Computed values

Ba2Hf7O16 (space group R-3) / r²SCAN / enthalpy of formation -3.70 eV per atom
Co3MnF12 (space group P-1) / r2SCAN+U / enthalpy of formation -2.31 eV per atom
Fe3Al8 (space group C2/c) / r²SCAN / enthalpy of formation -0.22 eV per atom
RbOsO4 (space group I41/amd) / r²SCAN / enthalpy of formation -1.37 eV per atom
CaMgCoSnS4 (space group Pm) / r²SCAN / enthalpy of formation -1.23 eV per atom
Zr4CoPd4Sn4 (space group P-43m) / r²SCAN / enthalpy of formation -0.73 eV per atom
CaMgFeTe3 (space group P21/m) / r²SCAN / enthalpy of formation -0.97 eV per atom
Sn3S5 (space group C2/m) / r2SCAN+rVV10 / enthalpy of formation -0.49 eV per atom